DFT results

Compound; Symmetry; Case; Functional; Remark; Result
NH2-terminated α-cristobalite SiO2(101) (4.9 NH2/nm²); -; "reaction BuSH → SBu* + H* (by S-H scission, opening one of the surface's Si-O bonds; BuSH = butanethiol), 1.63 nm² cell, gas at 10 Pa"; transition-state theory on ωB97M-V//r2SCAN+rVV10; "r2SCAN+rVV10 missed its lab check on sticking probabilities; the product can fall back, so it assumes a further step that takes 1 s; the slab has a lower form; the surface is metastable, as it has a lower form; with estimated vibrations"; "log10 of the net rate per site in s⁻¹ at 150 °C, ignoring competing reactions -30.3; log10 of the net rate per site in s⁻¹ at 250 °C, ignoring competing reactions -27.5; log10 of the net rate per site in s⁻¹ at 350 °C, ignoring competing reactions -25.5; log10 of the net rate per site in s⁻¹ at 450 °C, ignoring competing reactions -24.1"
cyclo[CCH2CH2CHCHCH2CH2CH]* on Rh(211); -; -; r2SCAN+rVV10//rev-vdW-DF2; "the same calculation in rev-vdW-DF2 missed its lab check; the slab's lower magnetic state isn't used"; ΔE_form (ref. CH4(g) and H2(g)) 6.42 eV
isolated Co atom on Ru(0001) precovered with 1/4 monolayer of S; -; -; transition-state theory on PBEsol with r2SCAN+rVV10's prefactor; "not checked against measurements; the added element's arrangement is assumed"; "hop frequency per pathway in the easiest direction at 25 °C 460000 s⁻¹; hop frequency per pathway in the easiest direction at 100 °C 1.1e+07 s⁻¹; hop frequency per pathway in the easiest direction at 250 °C 4.1e+08 s⁻¹; hop frequency per pathway in the easiest direction at 400 °C 3e+09 s⁻¹"
V_O defect in amorphous In-Ga-Zn oxide, In/Ga/Zn = 2/1/1; -; 171-atom sample no. 6, Fermi level at the conduction band minimum, against ½O2; HSE06 (relaxed in HSE06); "a learned potential made the glass; not checked against measurements"; sum of the lowest formation energy and the long-range migration barrier, charge +2 3.03 eV
indium phosphide; F-43m; nitrogen on a phosphorus site at a coherent twin boundary (CTB) on (111), a rotation twin, charge 0; PBEsol on rescaled r2SCAN geometries (VASP); not checked against measurements; E_seg at the site nearest the fault plane, negative for binding -0.013 eV
β-gallium oxide; C2/m; V_Ga center, charge -1, spin 1, on the Ga site with 4 O at a mean 1.84 Å, about C2h symmetry, nucleus: Ga with 4 O at 1.82 to 1.86 Å, 4.28 Å from the atom with the most spin, mean of 2 alike; PBEsol on HSE06 geometries; the isotropic part lacks core polarization; "⁶⁹Ga isotropic hyperfine coupling -3.93 MHz; dipolar hyperfine coupling T(⁶⁹Ga) (A∥ = A_iso + 2T) 0.22 MHz"
cleavage reaction Si2H6(a) → 2 SiH3(a) on the (CH3)3CN-covered Mo(110) facet (2.9 (CH3)3CN per square nanometre); -; 1.75 nm² cell; harmonic transition-state theory on RPBE//rev-vdW-DF2; "the path may rise further; any barrier to entering the layer is left out; only an estimate, as no saddle converged"; log10 of the probability of reaction per impinging gas molecule at 300 °C, provided the layer does not block it -13.8
a Si dangling bond (backed by three N) near the interface of Si3N4 on the polar faces of Al0.25Ga0.75N; -; 5.1 Å into the amorphous Si3N4 from interface 2, the N face, (000-1), of Al0.25Ga0.75N against Si3N4, total charge 0, reaction: Si• + HF → Si-F + H; RPBE; "one path at one site in one model; a higher saddle may be missing; more than one step, with one saddle converged; not checked against measurements"; apparent reaction barrier measured from the isolated neutral dangling bond and gaseous HF 0.66 eV
gas-phase dissociation Ru(PhEt)(chd)⁺ → Ru(chd)⁺ + PhEt; -; PhEt: ethylbenzene, chd: 1,3-cyclohexadiene; ωB97M-V//ωB97X-D3(BJ); not checked against measurements; dissociation energy at 0 K 3.16 eV
interstitial In in amorphous Al2O3; -; charge +1, Fermi level at mid-gap, mean over cells' lowest sites; r2SCAN; "not checked against measurements; a learned potential made the glass"; "solution energy referenced to bulk In 1.34 eV; solution energy referenced to the isolated In atom -1.05 eV"
hydroxylated monoclinic HfO2(-111), with 2.3 terminal OH and 2.3 bridging OH per nm²; -; "reaction O-Hf(NEtMe)3* + H2O → O-Hf(NEtMe)2(OH)* + HNEtMe (co-reactant's ligand exchange; following O-H* + Hf(NEtMe)4 → O-Hf(NEtMe)3* + HNEtMe; the grafted Hf is bonded to two O of the surface), 1.31 nm² cell"; transition-state theory on RPBE//r2SCAN+rVV10; "r2SCAN+rVV10 missed its lab check on barriers; a higher saddle may lie on the way; the barrier may be largely the molecule's release from another site"; "log10 of the reaction rate per free site in s⁻¹ from the gas at 1 Torr and 300 °C -3.8; log10 of the reaction rate per free site in s⁻¹ from the gas at 1 Torr and 400 °C -3.0; log10(k/s⁻¹) from the adsorbed state at 100 °C -1.3; log10(k/s⁻¹) from the adsorbed state at 200 °C 1.7; log10(k/s⁻¹) from the adsorbed state at 300 °C 3.6; log10(k/s⁻¹) from the adsorbed state at 400 °C 5.0"
hydroxyl-covered monoclinic ZrO2(-111) with a bridging OH density of 4.5 × 10¹⁴ cm⁻²; -; O atom (bonded to C, and to Zr of the surface) of intact adsorbed acetic acid, coverage 0.75 per nm²; HSE06 ΔSCF on r2SCAN+rVV10 geometries; "its lab check passed, but had no case like this; at best metastable, as a reacted form is lower; a bond of the surface opens"; "O 1s binding energy (referenced to the vacuum level of the adsorbate-free surface, calibrated to one measured line) 536.82 eV; binding energy offset of the oxygen 1s photoemission peak from the substrate's own peak 2.19 eV"
silicon (111) surface with one CH3 bonded to every outermost atom; -; "O atom (in CO2; bonded to C, and to Si of the surface) of reacted CO2 (turned into C2H3O2 (with CH3 from the slab, on Si)), coverage 0.87 per nm²"; r2SCAN ΔSCF on r2SCAN+rVV10 geometries; "not checked against measurements; other products may be lower"; "O 1s binding energy shift relative to O bonded to C in gas-phase CO2 -4.81 eV; initial-state O 1s chemical shift referenced to C-bonded O in the free CO2 molecule -1.52 eV; final-state component ΔE_final of the O 1s shift from O bonded to C in CO2 gas -3.29 eV"
bare W(110) surface; -; ordered monolayer of the phosphonic acid C2H7O3P (R-PO(OH)2 → RPO3H* + ½ H2, R = ethyl), 4.04 molecules per nm², 2 per cell; optB88-vdW on rev-vdW-DF2 geometries; "not checked against measurements; noisy by about 0.05 eV"; WF of the uncoated surface 5.07 eV
breaking of the Si–O bond by an aqueous HF2⁻ ion in a Si(NH2)2(OH)-OSiH3 cluster representing silicon oxynitride; -; 3 further explicit waters, etchant at 1 mol/L, associative path; ωB97M-V/SMD//B3LYP-D4; "this method missed its lab check; the change with temperature is unreliable; probably overstates the barrier, as another protonated group would leave first"; "Gibbs free energy barrier at 80 °C (largest rise from the reactants or any preceding minimum) 72.7 kJ/mol; log10 of the per-bond transition state theory rate in s⁻¹ at 80 °C in 1 M etchant 2.1"
4H-SiC(0001):H (1 H per top Si); -; etch step (*C)3SiH + H2O(g) → (*C)2SiH(OH) + *CH (H2O breaking the Si-C back bond), 0.98 nm² cell; RPBE//r2SCAN+rVV10; "r2SCAN+rVV10 missed its lab check on barriers; on the hexagonally stacked one of this polytype's two terraces"; "E_act (adsorbed reactants → TS) 2.77 eV; ΔE‡ measured from the separated reactants 2.81 eV; back-reaction barrier 1.27 eV; overall forward barrier (maximum energy rise between any two states in reaction order) 2.81 eV"